First-principles data

| compound | space group | system | functional | remark | result |
|---|---|---|---|---|---|
| fcc platinum | - | fluorine interstitial defect, minimum-energy geometry along the jump path | RPBE | the same calculation in PBEsol missed its lab check | defect relaxation volume 17.7 Å3 |
| gas-phase dissociation RuCpMe → RuCp + CH3 | - | - | CCSD(T)//ωB97X-D3(BJ) | not checked against measurements; some of this molecule's thresholds have a large triples correction | bond dissociation energy (BDE) at 0 K 3.06 eV |
| amorphous InGaZnO4 of low density (5.24 g/cm³) | - | Zn atom (neighbours O at 1.89, 1.90, 1.98 and 2.25 Å; nearest metal Ga at 2.70 Å; 4.62 Å from the defect) at an O vacancy (charge +1; the missing O was bonded to 1 In, 1 Ga and 1 Zn; nearest metals Ga at 1.5 Å, Zn at 2.0 Å, In at 2.4 Å, Zn at 3.0 Å and In at 3.6 Å) | LAK on r2SCAN geometries | a learned potential made the glass; this form is never the stable one in HSE06 | s-orbital spin population in the atom's PAW sphere 0.005 electrons; p-electron spin moment of the atom within its PAW sphere 0.005 electrons; d-projected spin population within the atomic PAW sphere 0.002 electrons |
| dissociation of adsorbed CHCHCHCHCHCHO into adsorbed CHCHCHCHCHCO and H on Rh(111) | - | - | optB88-vdW//rev-vdW-DF2 | the same calculation in rev-vdW-DF2 missed its lab check | intrinsic activation energy of the surface step, from the adsorbed reactant 0.48 eV |
| β-silicon nitride | P6_3/m | platinum atom occupying a silicon lattice site, charge -3, spin 1/2, about C1 symmetry, nucleus: Si with 4 N at 1.70 to 1.76 Å, 2.84 Å from the atom with the most spin | r2SCAN on HSE06 geometries | - | atomic spin population (Voronoi partitioning) 0.016 electrons |
| the intermediate in the aqueous cleavage of the Si-Cl bond of SiH2(SiH3)-Cl (a cluster model of silicon after a halogen's etch) by water | - | 3 further explicit waters, in pure water, associative path; at this point: adduct | ωB97M-V/SMD//B3LYP-D4 | - | Wiberg bond order between the central Si and the leaving Cl 0.48; central Si atomic charge (IAO) 0.70 e; net atomic charge of the leaving Cl from IAO population analysis -0.62 e; Si-O Wiberg bond order (new bond) 0.38 |
| ZrO2:Gd (12.5 cat%) in the monoclinic P21/c phase with compensating V_O on 3.12% of sites | - | zero external stress, random alloy modelled by one Zr28Gd4O62 SQS | r²SCAN | not checked against measurements | ε_∞ (mean) 4.71 |
| bare (110) surface of rutile SnO2 | - | Cl atom (in Cl3Hf; bonded to Hf, and to Sn of the surface; one of 2 alike) of the adsorbed product of the step HfCl4 → HfCl3* + Cl*, at a coverage of 0.78/nm² | HSE06 ΔSCF on r2SCAN+rVV10 geometries | not checked against measurements; the product may have lower forms | Cl 2p3/2 binding energy shift relative to Cl bonded to Hf in gas-phase HfCl4 -0.59 eV |
| Mo(PhEt)2 adsorbed on Mo(321) | - | PhEt: ethylbenzene | rev-vdW-DF2 | - | ΔZPVE on adsorption -0.2 eV; sum of net atomic Bader charges over the adsorbate -1.64 e; ΔWF on adsorption, 1.67 nm² per adsorbate -0.77 eV; maximum harmonic vibrational wavenumber of the adsorbate 3096 cm-1 |
| SiCl3OC(CH3)(CHC(CH3)(O)) on the Si-termination of CoSi2(111) | - | - | r2SCAN+rVV10//rev-vdW-DF2 | the same calculation in rev-vdW-DF2 missed its lab check on binding energies; a lower, chelated state may have been missed | harmonic free energy of adsorption at 10 Pa and 200 °C -0.04 eV; harmonic free energy of adsorption at 10 Pa and 300 °C 0.28 eV; harmonic free energy of adsorption at 10 Pa and 400 °C 0.59 eV |
| CH3C-covered Al/Rh-terminated RhAl(110) | - | 1.01 nm² surface supercell | RPBE//rev-vdW-DF2 | not checked against measurements | mean formation energy per adsorbate at 7.9 per nm², against CH4(g) and H2(g) 3.37 eV; mean formation energy per adsorbate at 8.9 per nm², against CH4(g) and H2(g) 3.54 eV; mean formation energy per adsorbate at 9.9 per nm², against CH4(g) and H2(g) 3.67 eV |
| bcc W(110) with 7.9 O atoms per nm², deposited at random and annealed | - | mean of 2 samples, 114 Å² surface cell | PBEsol + Boltzmann transport | the same calculation in r2SCAN missed its lab check | surface diffuseness 1 − p (0 = fully specular) 0.610; direction-averaged (ρ − ρ_bulk)·d per surface of a thick film 8.19 μΩ cm nm; thickness-normalised excess resistivity Δρ·d for one surface of a thick film, current in the [001] direction 10.48 μΩ cm nm; thickness-normalised excess resistivity Δρ·d for one surface of a thick film, current in the [1-10] direction 5.89 μΩ cm nm |
| gaseous HfCl2(OEt) | - | name: dichloro(ethoxo)hafnium | ωB97X-D3(BJ) | - | Hf–Cl distance (center to ligand) 2.353 angstrom; Hf–O interatomic distance 1.886 angstrom; bond angle ∠(Cl–Hf–Cl) 124 degrees; Cl–Hf–O valence angle 118 degrees |
| cubic germanium (Ge) | Fd-3m | pure shear stress on the (110) plane in the [001] direction | RPBE | not checked against measurements | engineering shear strain at peak shear stress 26.3 % |
| free-standing (100) film of 3 cation layers cut from body-centred tetragonal (P42/mnm) AlN | - | Miller indices referred to a 5.3 × 5.3 × 3.1 Å cell, clean surface | r2SCAN+rVV10 | this method missed its lab check | interlayer relaxation between cation layers 1 and 2 relative to the bulk (numbered from the surface, averaged over both faces) -7.2 % |
| HfF4(100) with one added HfF4 unit | - | ligand transfer F* + SiCl2(CH3)2 → Cl* + SiFCl(CH3)2, which hands Cl to the added Hf atom (originally bonded to 6 F), surface unit cell of 1.52 nm² | r2SCAN+rVV10 | this method missed its lab check on barriers | activation energy from the adsorbed state 0.65 eV; TS energy relative to separated reactants -0.05 eV; reverse barrier from the adsorbed products 0.99 eV; effective activation energy E_a,eff (largest uphill climb from any state to a later one, desorption included) 0.83 eV |
| amorphous TiO2 surface with an OH density of 4.1 nm⁻² | - | reaction O-H* + Ru(tmm)(CO)3 → O-Ru(CO)3(tmm·H)* (Ru(tmm)(CO)3 = tricarbonyl(trimethylenemethane)ruthenium) at a full inhibitor layer of 3-hexyne (bound by hexyne + H* → C6H11*; 2.7 per nm²), in-plane cell area 1.46 nm², pressure of the gas 10 Pa | transition-state theory on r2SCAN+rVV10 | not checked against measurements; one patch of a glass that a learned potential made; with estimated vibrations | Arrhenius activation energy of the reaction from the adsorbed state at 250 °C 1.99 eV; log10 of the pre-exponential factor for the reaction from the adsorbed state in s⁻¹ at 250 °C 12.7; log10 of the rate constant from the adsorbed state in s⁻¹ at 250 °C -6.4; log10 k_r (reverse reaction, k_r in s⁻¹) at 250 °C 3.8; lg(r_f / s⁻¹) per site, reverse reaction excluded, T = 250 °C -16.2 |
| F-43m InP with [Te_P] = 1.2×10²¹ cm⁻³ (6.25% of P sites) | - | non-SOC calculation, ordered array of charge-neutral dopants, undoped r2SCAN+rVV10 cell parameters | TASK on r2SCAN geometries | not checked against measurements | Fermi energy measured from the bottom of the conduction band for rigid filling of the undoped host bands with as many electrons 0.859 eV; Fermi-level density of states N(E_F) for the same number of electrons in rigid host bands 6e+21 per eV per cm³ |
| Si0.5Ge0.5(100)-(2×1), with one H on each dimer atom | - | etch step (*Ge)(*Si)SiF2 + HF(g) + H2O(g) → (*Si)SiF3 + *GeH + H2O(g) (HF breaking the Si-Ge back bond, with H2O as the proton's relay; once the site has reacted with 1 HF), at a site where one Si atom starts bonded to F at 1.60, F at 1.60, Si at 2.35, Ge at 2.38 Å, 1.22 nm² cell | ωB97M-V//r2SCAN+rVV10 with a CCSD(T) cluster correction | not checked against measurements; one random arrangement of the alloy | total adsorption energy of both molecules before reaction, negative if bound -0.71 eV; reaction energy at infinite separation of both reactants and products -1.09 eV; reaction energy from the separated reactants to the adsorbed products, before desorption -1.12 eV; energy of the desorbed gaseous product relative to its adsorbed state 0.03 eV |
| amorphous 1:3:2 indium-gallium-zinc oxide | - | O atom (bonded to 1 In, 2 Ga and 1 Zn; 3.95 Å from the defect) at interstitial H (charge -1; as a hydroxyl; nearest metals Zn at 2.4 Å, In at 2.7 Å, In at 2.8 Å, Ga at 2.8 Å and Ga at 3.0 Å) | LAK on r2SCAN geometries | such values missed their lab check; a learned potential made the glass; it may ionize in a larger cell; metals trap two of the electrons, and in HSE06 such forms are almost never as stable as charge +1 | ¹⁷O quadrupole coupling constant (C_Q) -2.19 MHz |
| amorphous 5:1:3 indium-gallium-zinc oxide | - | O atom (bonded to 2 In, 1 Ga and 1 Zn; 3.60 Å from the defect) at an O vacancy (charge 0; the missing O was bonded to 3 In and 1 Zn; nearest metals In at 1.7 Å, In at 1.8 Å, In at 2.7 Å, Zn at 2.7 Å and In at 3.6 Å) | HSE06 on r2SCAN geometries | such values missed their lab check; a learned potential made the glass | ¹⁷O quadrupole coupling constant (C_Q) 1.72 MHz |
| Si-terminated C49-TiSi2(021) with one Ti atom 1.0 Å below the surface replaced by C | - | axes a < c < b, C relaxes off the site | rev-vdW-DF2 | the real surface would probably be partly covered by its own adatoms; metastable, as a structure with a displaced host atom lies lower | C height above the topmost atoms of the clean surface 0.31 angstrom; distance of C from the ideal lattice position 2.21 angstrom; nearest-neighbor C–Si distance 1.78 angstrom; nearest-neighbor C–Ti distance 2.05 angstrom; Bader effective charge of C -2.06 e; largest shift in a host atom's position 0.66 angstrom |
| interstitial O in a non-crystalline In-Ga-Zn mixed oxide (In:Ga:Zn = 1:3:6 by moles of metal) | - | charge -1, with O bonded to Ga at 2.08 Å, In at 2.19 Å, In at 2.26 Å, Zn at 2.47 Å | r²SCAN | a learned potential made the glass | Bader charge of that O -1.00 e |
| the reaction CH3N* → CH2N* + H* on Ru(0001) | - | - | optB88-vdW//rev-vdW-DF2 | the same calculation in rev-vdW-DF2 missed its lab check | intrinsic activation energy of the surface step, from the adsorbed reactant 0.79 eV |
| OH-terminated amorphous Al2O3 (7.2 OH nm⁻²) | - | surface O atom (bonded to H and Al, and to Si of the adsorbate; 0.1 Å below the adsorbate-free surface's top heavy atom) beside intact adsorbed SiCl2, at a coverage of 0.90/nm² | PBEsol ΔSCF on r2SCAN+rVV10 geometries | its lab check passed, but had no case like this; one small patch, and a learned potential made the glass; the surface is metastable, as it has a lower form; at best metastable, as a reacted form is lower; a bond of the surface opens | O 1s core-level binding energy (CLBE, from the surface's pre-adsorption vacuum level, aligned to one measured peak) 538.23 eV; ΔBE(O 1s) vs. the substrate peak 2.19 eV |
| the aqueous cleavage of the Si-Si bond of SiH3-SiH3 (a cluster model of silicon) by HF2⁻ with NH4⁺ | - | 3 further explicit waters, etchant at 1 mol/L, its parts already together, associative path | ωB97M-V/C-PCM//B3LYP-D4 | this method missed its lab check | ΔG‡(25 °C, largest rise from reactants or any earlier minimum) 107.9 kJ/mol; log10 of the reaction rate per bond in 1/s from the Eyring equation at 25 °C with the preassociated etchant complex at 1 M -6.1 |
| post-reactive complex for MoOCl4 + Si(OSiH3)3 → MoOCl3 + SiCl(OSiH3)3 (gas phase) | - | doublet; second reactant: a molecular model of an E′ centre, which is a threefold Si with an unpaired electron; surface modeled: silica | PW6B95-D3(BJ)//ωB97X-D3(BJ) | not checked against measurements | ΔH(298 K) relative to separated reactants -353.7 kJ/mol |
| h-boron nitride | P6_3/mmc | carbon atom occupying a boron lattice site, at the measured lattice, charge +1, D3h symmetry, atom: the defect's C, with 3 N as neighbours | r²SCAN | - | largest principal self-force constant with all other atoms frozen 63.8 eV/Å²; on-site IFC (intermediate axis, other atoms fixed) 63.4 eV/Å²; minimum principal value of the onsite force-constant tensor Φ_ii (all other atoms clamped) 20.9 eV/Å² |
| a Si dangling bond (backed by three O) near the interface of SiO2 on the polar faces of 4H-SiC | - | 4.6 Å into the amorphous SiO2 from interface 1, the Si face, (0001), of 4H-SiC against SiO2, total charge 0, reaction: Si-H + HCl → Si-Cl + H2 | r2SCAN+rVV10 | one path at one site in one model; not checked against measurements | energy barrier from the initial state to the transition state 1.53 eV |
| InGaZnO4 (R3m) with Al on 25% of the Zn sites (3.1×10²¹ cm⁻³) | - | crystal with Ga and Zn in separate layers, periodic array of neutral dopants, at the undoped r2SCAN lattice, no spin-orbit coupling | HSE06 on r2SCAN geometries | not checked against measurements | energy shift of the bottom of the conduction band on doping, with the cores of the host atoms lined up -0.354 eV; Bloch character retained by the conduction band edge 99 %; Al character of the CBM 1.6 % |
| substitutional Hf on the Mo site in freestanding 2H-MoS2 monolayer | - | - | dielectric-dependent range-separated hybrid r2SCAN | such values missed their lab check | E(-2/-1) - E_VBM 2.13 eV; E_CBM - E(-2/-1) 0.62 eV; (-1/-2) charge transition level relative to the vacuum level -4.53 eV |
| gas-phase ion-pair formation e⁻ + ZnEtCl → ZnEt⁺ + Cl⁻ + e⁻ | - | - | CCSD(T)//ωB97X-D3(BJ) | not checked against measurements | 0 K thermochemical threshold energy 8.14 eV |